First-principles data

a-SiO2 slab with 4.1 surface OH per nm², (2,4-dimethylpentadienyl)(ethylcyclopentadienyl)ruthenium adsorbed on a full inhibitor layer of butylphosphonic acid (bound by BuPO3H2 + OH* → PC4H10O3* + H2O; 3.4 per nm²), less one molecule per cell,, supercell area of 1.45 nm² | ωB97M-V//r2SCAN+rVV10 (remark: not checked against measurements; one patch of a glass that a learned potential made; the slab has a lower form) | molecular adsorption energy (negative if bound) -1.07 eV
clean tungsten (110) surface, tricarbonyl(cycloheptatriene)molybdenum adsorbed on a full inhibitor layer of 3-hexyne (bound by hexyne → C6H9* + ½ H2; 3.4 per nm²), less one molecule per cell,, supercell area of 1.48 nm² | rev-vdW-DF2//r2SCAN+rVV10 (remark: not checked against measurements; it binds more strongly between the inhibitors) | molecular adsorption energy (negative if bound) -0.57 eV
a-Al2O3 slab with 7.2 surface OH per nm², bis(tert-butylimido)bis(dimethylamido)molybdenum adsorbed on a full inhibitor layer of butylphosphonic acid (bound by BuPO3H2 + OH* → PC4H10O3* + H2O; 5.4 per nm²), supercell area of 1.11 nm² | optB88-vdW//r2SCAN+rVV10 (remark: not checked against measurements; crowded by its periodic images; one patch of a glass that a learned potential made; the reference layer relaxed to a lower form; the slab has a lower form) | molecular adsorption energy (negative if bound) -1.14 eV
clean molybdenum (110) surface, bis(tert-butylimido)bis(dimethylamido)molybdenum adsorbed on a full inhibitor layer of (dimethylamino)trimethylsilane (bound by SiMe3(NMe2) → SiC5H14N* + ½ H2; 2.0 per nm²), supercell area of 1.54 nm² | r2SCAN+rVV10 (remark: not checked against measurements; includes a rearrangement of the surface; the inhibitors move aside, over an unknown barrier) | molecular adsorption energy (negative if bound) -1.30 eV
clean copper (111) surface, MoF6 adsorbed, supercell area of 0.88 nm² | r2SCAN+rVV10 | molecular adsorption energy (negative if bound) -1.54 eV
clean ruthenium (0001) surface, H2O adsorbed on a full inhibitor layer of 3-hexyne (bound by hexyne → C6H9* + ½ H2; 3.2 per nm²), supercell area of 1.57 nm² | rev-vdW-DF2//r2SCAN+rVV10 (remark: r2SCAN+rVV10 missed its lab check on layers' densities and losses) | molecular adsorption energy (negative if bound) -0.22 eV
a-Si3N4 with 4.3 NH2/nm² and 4.3 NH/nm², MoO2Cl2 adsorbed on a full inhibitor layer of CF3C2H4SH (bound by CF3C2H4SH + NH2* → C3H4SF3* + NH3; 3.4 per nm²), less one molecule per cell,, supercell area of 1.16 nm² | HSE06-D3(BJ)//r2SCAN+rVV10 (remark: not checked against measurements; one patch of a glass that a learned potential made; the reference layer relaxed to a lower form; the slab has a lower form) | molecular adsorption energy (negative if bound) -0.91 eV
a-HfO2 slab with 6.7 surface OH per nm², tetrakis(ethylmethylamido)hafnium adsorbed on a full inhibitor layer of butylphosphonic acid (bound by BuPO3H2 + OH* → PC4H10O3* + H2O; 3.3 per nm²), supercell area of 1.19 nm² | rev-vdW-DF2//r2SCAN+rVV10 (remark: not checked against measurements; one patch of a glass that a learned potential made) | molecular adsorption energy (negative if bound) -0.72 eV
bare (100) face of TiN, tetrakis(dimethylamido)hafnium adsorbed on a full inhibitor layer of 3-hexyne (bound by hexyne → C6H9* + ½ H2; 2.8 per nm²), less one molecule per cell,, supercell area of 1.78 nm² | rev-vdW-DF2//r2SCAN+rVV10 (remark: not checked against measurements; its electronic state is in doubt) | molecular adsorption energy (negative if bound) -0.87 eV